Calculated properties

[r2SCAN meta-GGA] Hf at the (11-21)[1-100] symmetric tilt grain boundary in hcp Ru, substituting on the most compressed Ru site, one solute atom per 0.84 nm² (remark: this method missed its lab check): solute segregation energy, referenced to a substitutional site in bulk Ru (negative values favour segregation) = -0.13 eV
[harmonic transition-state theory on optB88-vdW//rev-vdW-DF2] loss of one Cl atom from adsorbed Al(C2H5)3Cl to the surface, forming Al(C2H5)3* and Cl*, on Al-terminated Ni2Al3(10-11) (remark: the same calculation in rev-vdW-DF2 missed its lab check on barriers; no saddle, and the path may rise further; a reactant or product has no intact minimum): log10 of the forward rate coefficient in s⁻¹ at 200 °C = 8.7, log10 of the forward rate coefficient in s⁻¹ at 300 °C = 9.7, log10 of the forward rate coefficient in s⁻¹ at 400 °C = 10.3